First-principles data

H in place of O in the a-Ta2O5 stack between TiN(001) electrodes, with an added 5.2 O/nm², interface #1, 2.3 Å from the electrode's outermost atomic layer, first shell of 1 Ta and 1 Ti, 8.6×10¹³/cm² by LAK (remark: one site in one model; the defect moves or rebonds away from this site) => number of Bader electrons that the electrode gains from the defect 1.19, Bader charge of the H atom 0.58 e
F in place of O in a stack of (001) monoclinic HfO2 between (111) TiN electrodes, in the m-HfO2 dielectric, 8.4 Å from the terminating plane of the electrode at interface 1, first shell of 3 Hf, density per area 6.3×10¹³ cm⁻² by r²SCAN (remark: one site in one model) => number of Bader electrons that the electrode gains from the defect 0.01, length of the F atom's shortest bond, to Hf 2.160 Å, Bader charge of the F atom -0.81 e